DFT results

Task: estimate the MACE-MPA-0 (machine-learned potential) result for the (001) surface plane of NaLiTe (Pnma) (8.3 Å film).
Answer: γ_surf 0.35 J/m2

Q: What does MACE-MPA-0 (machine-learned potential) give for the (110) surface plane of Ca₃SiO₄Br₂ (P1̄) (8.8 Å film)?
A: The γ_surf is 0.62 J/m2.

Task: estimate the LDA result for the (010) surface plane of ScZr₄In (Cmmm) (7.1 Å film) (remark: doubtful: it includes the strain energy of another functional's geometry).
Answer: γ_surf 2.17 J/m2

Q: What does PET-OMAD-S (machine-learned potential) give for the (110) surface plane of Nb₅Ru₃ (P4/mmm) (11.2 Å film)?
A: The γ_surf is 2.24 J/m2.

Task: estimate the GGA-PBEsol result for the (010) surface plane of SrCuBiS₃ (P2₁/m) (7.9 Å film).
Answer: γ_surf 0.58 J/m2

Q: What does PET-MAD-S 1.6 (machine-learned potential) give for the (100) surface plane of Pd₆CuAs (I4/mmm) (10.1 Å film)?
A: The γ_surf is 1.38 J/m2.

Q: What does MACE-MPA-0 (machine-learned potential) give for the (010) surface of CaLaO4 (Cm) (4.0 Å film)?
A: The γ_surf is 0.70 J/m2.

Q: What does LDA give for the (101̄0) surface plane of FeCoNi₂ (P3̄m1) (8.5 Å film) (remark: doubtful: it includes the strain energy of another functional's geometry)?
A: The γ_surf is 3.04 J/m2.

Task: estimate the r2SCAN+SOC result for the (112̄0) surface plane of AlBiS₂ (R3̄m) (10.5 Å film) (remark: doubtful: it includes the strain energy of another functional's geometry).
Answer: γ_surf 0.40 J/m2

Task: estimate the optPBE-vdW result for the (110) surface plane of Pt₂NiAg (P4/mmm) (7.7 Å film) (remark: doubtful: it includes the strain energy of another functional's geometry).
Answer: γ_surf 1.72 J/m2

Task: estimate the HSE result for the (100) surface of Ag5Cu3 (C2/m) (4.5 Å film) (remark: doubtful: it includes the strain energy of another functional's geometry).
Answer: γ_surf 1.04 J/m2

Q: What does r²SCAN give for the (0001) surface plane of Sc₃S₂ (R3̄c) (11.7 Å film)?
A: The γ_surf is 1.25 J/m2.

Q: What does PET-OMat-S (machine-learned potential) give for the (112̄0) surface plane of PdAu₃Sn₆ (P3m1) (6.8 Å film)?
A: The γ_surf is 0.48 J/m2.

Task: estimate the HISS result for the (100) surface plane of SrPt₂ZnGe (I4̄m2) (4.3 Å film) (remark: doubtful: it includes the strain energy of another functional's geometry).
Answer: γ_surf 1.02 J/m2

Task: estimate the r²SCAN result for the (110) surface plane of Rh₅Pd (P4/mmm) (7.6 Å film).
Answer: γ_surf 2.50 J/m2

Task: estimate the HSE result for the (100) surface of TlSbF6 (C2/m) (11.4 Å film) (remark: doubtful: it includes the strain energy of another functional's geometry).
Answer: γ_surf 0.04 J/m2

Task: estimate the GGA-PBEsol result for the (100) surface of Hf5C4N (I4/m) (10.9 Å film).
Answer: γ_surf 2.54 J/m2

Q: What does r²SCAN give for the (010) surface plane of YNb₂O₆ (C2/m) (7.6 Å film)?
A: The γ_surf is 0.95 J/m2.

Task: estimate the GGA-PBEsol result for the (100) surface of HgTlCl (P4/nmm) (10.9 Å film).
Answer: γ_surf 0.23 J/m2

Q: What does r²SCAN give for the (010) surface plane of HfZrCoSi₂ (C2/m) (3.8 Å film)?
A: The γ_surf is 2.51 J/m2.

Task: estimate the HSE result for the (11-20) surface of wurtzite MgS (P63mc) (14.1 Å film).
Answer: γ_surf 0.59 J/m2

Task: estimate the MACE-MPA-0 (machine-learned potential) result for the (110) surface of Y3CoTe (P21/m) (3.5 Å film).
Answer: γ_surf 0.86 J/m2

Q: What does LDA give for the (100) surface plane of Tm₂Au₂In (P4/mbm) (3.9 Å film) (remark: doubtful: it includes the strain energy of another functional's geometry)?
A: The γ_surf is 1.21 J/m2.

Task: estimate the GAM result for the (100) surface of Hg3ZnSe4 (I-42m) (6.0 Å film) (remark: doubtful: it includes the strain energy of another functional's geometry).
Answer: γ_surf 0.36 J/m2

Task: estimate the r²SCAN result for the (101) surface plane of PtPd₂Al (I4/mcm) (6.7 Å film).
Answer: γ_surf 1.63 J/m2

Task: estimate the GGA-PBEsol result for the (100) surface plane of NiZrGeAs (P4/nmm) (3.7 Å film).
Answer: γ_surf 1.52 J/m2

Q: What does HSE give for the (010) surface plane of SrYAuSe₃ (P2₁/m) (10.2 Å film)?
A: The γ_surf is 0.58 J/m2.

Task: estimate the r²SCAN result for the (101̄0) surface plane of YCuIn (P6̄2m) (6.4 Å film).
Answer: γ_surf 1.47 J/m2

Task: estimate the r²SCAN result for the (100) surface plane of Hf₂Ni₂Zn₃ (C2/m) (8.2 Å film).
Answer: γ_surf 2.08 J/m2

Task: estimate the r2SCAN+rVV10 result for the (112̄0) surface plane of NaGeBiTe₃ (P3m1) (10.8 Å film) (remark: doubtful: it includes the strain energy of another functional's geometry).
Answer: γ_surf 0.48 J/m2

Q: What does MACE-MPA-0 (machine-learned potential) give for the (110) surface of V3Mo (Fm-3m) (6.4 Å film)?
A: The γ_surf is 2.61 J/m2.

Q: What does HSE give for the (100) surface plane of CrB-type YGe (Cmcm) (6.4 Å film) (remark: doubtful: it includes the strain energy of another functional's geometry)?
A: The γ_surf is 1.64 J/m2.